Within LAK on r²SCAN geometries, an In atom (bonded to 6 O at 2.12 to 2.30 Å) in amorphous In-Ga-Zn oxide (In:Ga:Zn = 3:1:1) (defect-free, quenched sample 7) (remark: such values missed their lab check, which had only other elements; a learned potential made the glass) is found to have a ¹¹⁵In quadrupolar coupling constant C_Q of 221 MHz.

Within LAK on r²SCAN geometries, an In atom (bonded to 6 O at 2.07 to 2.42 Å) in amorphous In-Zn-O with In:Zn = 2:1 (non-defective cell, melt-quench realization 8) (remark: such values missed their lab check, which had only other elements; a learned potential made the glass) is found to have a ¹¹⁵In quadrupolar coupling constant C_Q of 166 MHz.

Within LAK on r²SCAN geometries, an In atom (neighbours O at 2.05, 2.17, 2.17 and 2.28 Å; H at 1.77 Å; nearest metal Zn at 2.99 Å; 1.77 Å from the defect) at an O vacancy with one H 2.2 Å away (charge -1; as H on metal; the missing O was bonded to 3 In and 1 Ga; the metals nearest to the vacant site are Ga at 1.6 Å, In at 2.2 Å, In at 2.5 Å, In at 2.5 Å and Ga at 3.4 Å) in amorphous In-Ga-Zn oxide (In:Ga:Zn = 2:1:2) (remark: such values missed their lab check, which had only other elements; a learned potential made the glass; it may ionize in a larger cell; metals trap two of the electrons, and in HSE06 such forms are almost never as stable as charge +1; the sign means little, as η is near 1) is found to have a ¹¹⁵In quadrupolar coupling constant C_Q of -194 MHz and a ηQ of 0.97.

An In atom (bonded to 6 O; 3.96 Å from the defect) at an O vacancy (charge +2; the missing O was bonded to 2 In and 2 Zn; nearest metals Zn at 2.2 Å, Zn at 2.7 Å, In at 2.8 Å, In at 3.0 Å and Zn at 3.1 Å) in amorphous In-Zn-O with In:Zn = 1:2 was studied in HSE06 on r²SCAN geometries (remark: such values missed their lab check, which had only other elements; a learned potential made the glass), where its ¹¹⁵In quadrupolar coupling constant C_Q equals 159 MHz.

An In atom (bonded to 6 O; 3.90 Å from the defect) at two interstitial H from a split H2 (charge 0; as one H on metal and a hydroxyl; the metals nearest to either H are In at 1.7 Å, Zn at 2.5 Å, Ga at 2.6 Å, In at 2.6 Å and Ga at 3.0 Å) in amorphous oxide with a metal composition of In:Ga:Zn = 2:1:1 was studied in r2SCAN (remark: such values missed their lab check, which had only other elements; a learned potential made the glass; the structure isn't a minimum in HSE06), where its ¹¹⁵In quadrupolar coupling constant C_Q equals -114 MHz and its ηQ equals 0.57.

An In atom (bonded to 5 O; 3.31 Å from the defect) at interstitial H (charge -1; as H on metal; nearest metals Zn at 1.7 Å, In at 2.0 Å, Zn at 2.5 Å, Zn at 3.2 Å and In at 3.3 Å) in amorphous In-Zn oxide (In:Zn = 5:1) was studied in LAK on r²SCAN geometries (remark: such values missed their lab check, which had only other elements; a learned potential made the glass; usually not the lowest form at this charge), where its ¹¹⁵In quadrupolar coupling constant C_Q equals 110 MHz.

An In atom (bonded to 5 O; to 6 O without the defect; 2.57 Å from the defect) at an O vacancy (charge +2; the missing O was bonded to 4 In; nearest metals In at 2.1 Å, In at 2.1 Å, In at 2.6 Å, In at 3.0 Å and In at 3.5 Å) in amorphous In2O3 was studied in r2SCAN (remark: such values missed their lab check, which had only other elements; a learned potential made the glass), where its ¹¹⁵In quadrupolar coupling constant C_Q equals 143 MHz and its ηQ equals 0.84.

Within HSE06 on r²SCAN geometries, an In atom (with a share of the trapped electrons; neighbours O at 2.25, 2.26, 2.28 and 2.28 Å; nearest metal Ga at 2.93 Å; 4.62 Å from the defect) at interstitial H (charge -1; as a hydroxyl; nearest metals Ga at 2.4 Å, In at 2.7 Å, Ga at 3.0 Å, Ga at 3.3 Å and Ga at 3.4 Å) in amorphous oxide with a metal composition of In:Ga:Zn = 1:4:1 (remark: such values missed their lab check, which had only other elements; a learned potential made the glass; metals trap two of the electrons, and in HSE06 such forms are almost never as stable as charge +1; includes a lasting rearrangement of the glass; the sign means little, as η is near 1) is found to have a ¹¹⁵In quadrupolar coupling constant C_Q of -189 MHz and a ηQ of 0.97.

Within r2SCAN, an In atom (bonded to 5 O; 3.20 Å from the defect) at an O vacancy holding one H (charge +1; as H on metal; the missing O was bonded to 3 In; nearest metals In at 2.1 Å, In at 2.2 Å, In at 2.2 Å, In at 3.0 Å and In at 3.5 Å) in amorphous oxide with a metal composition of In:Ga:Zn = 4:1:1 (remark: such values missed their lab check, which had only other elements; a learned potential made the glass) is found to have a ¹¹⁵In quadrupolar coupling constant C_Q of 240 MHz and a ηQ of 0.56.

An In atom (bonded to 5 O; to 4 O without the defect; 2.60 Å from the defect) at interstitial H (charge +1; as a hydroxyl; nearest metals Zn at 2.5 Å, In at 2.6 Å, In at 2.6 Å, In at 2.7 Å and In at 3.1 Å) in amorphous In-Zn-O with In:Zn = 1:1 was studied in HSE06 on r²SCAN geometries (remark: such values missed their lab check, which had only other elements; a learned potential made the glass; includes a lasting rearrangement of the glass), where its ¹¹⁵In quadrupolar coupling constant C_Q equals 207 MHz.

An In atom (bonded to 6 O; 3.90 Å from the defect) at an O vacancy holding one H (charge +1; as H on metal; the missing O was bonded to 4 In; nearest metals In at 1.9 Å, In at 2.3 Å, In at 2.6 Å, In at 2.8 Å and In at 3.3 Å) in amorphous In-Ga-O with In:Ga = 3:1 was studied in r2SCAN (remark: such values missed their lab check, which had only other elements; a learned potential made the glass), where its ¹¹⁵In quadrupolar coupling constant C_Q equals -294 MHz and its ηQ equals 0.54.

An In atom (bonded to 6 O; 3.92 Å from the defect) at an O vacancy holding two H (charge 0; as two H on metals; the missing O was bonded to 1 In and 2 Ga; nearest metals In at 1.9 Å, Ga at 2.0 Å, Ga at 2.5 Å, Ga at 3.2 Å and Ga at 3.6 Å) in amorphous In-Ga-Zn oxide (In:Ga:Zn = 2:3:1) was studied in LAK on r²SCAN geometries (remark: such values missed their lab check, which had only other elements; a learned potential made the glass; includes a lasting rearrangement of the glass), where its ¹¹⁵In quadrupolar coupling constant C_Q equals 260 MHz.

An In atom (bonded to 5 O; 3.00 Å from the defect) at interstitial H (charge -1; as H on metal; nearest metals Ga at 1.6 Å, Ga at 2.9 Å, In at 3.0 Å, Zn at 3.5 Å and Ga at 3.5 Å) in amorphous oxide with a metal composition of In:Ga:Zn = 3:2:1 was studied in HSE06 on r²SCAN geometries (remark: such values missed their lab check, which had only other elements; a learned potential made the glass; usually not the lowest form at this charge; the sign means little, as η is near 1), where its ¹¹⁵In quadrupolar coupling constant C_Q equals -218 MHz.

Within LAK on r²SCAN geometries, an In atom (bonded to 5 O and 1 H; to 5 O without the defect; 1.96 Å from the defect) at an O vacancy holding two H (charge 0; as one H on metal and a hydroxyl; the missing O was bonded to 3 In; nearest metals In at 2.0 Å, In at 2.2 Å, In at 2.3 Å, Zn at 3.0 Å and In at 3.2 Å) in InGaZnO4 in the amorphous state (remark: such values missed their lab check, which had only other elements; a learned potential made the glass; includes a lasting rearrangement of the glass) is found to have a ¹¹⁵In quadrupolar coupling constant C_Q of 189 MHz.

An In atom (bonded to 5 O; 3.42 Å from the defect) at interstitial H (charge +1; as a hydroxyl; nearest metals Ga at 2.3 Å, In at 2.4 Å, Ga at 2.6 Å, In at 3.0 Å and In at 3.4 Å) in amorphous In-Ga-O with In:Ga = 2:1 was studied in HSE06 on r²SCAN geometries (remark: such values missed their lab check, which had only other elements; a learned potential made the glass), where its ¹¹⁵In quadrupolar coupling constant C_Q equals -138 MHz.

An In atom (bonded to 5 O and 1 H; to 6 O without the defect; 1.97 Å from the defect) at an O vacancy holding one H (charge +1; as H on metal; the missing O was bonded to 2 In, 1 Ga and 1 Zn; nearest metals Zn at 2.0 Å, In at 2.2 Å, In at 2.3 Å, Ga at 2.5 Å and In at 3.3 Å) in amorphous oxide with a metal composition of In:Ga:Zn = 1:2:1 was studied in HSE06 on r²SCAN geometries (remark: such values missed their lab check, which had only other elements; a learned potential made the glass), where its ¹¹⁵In quadrupolar coupling constant C_Q equals 170 MHz.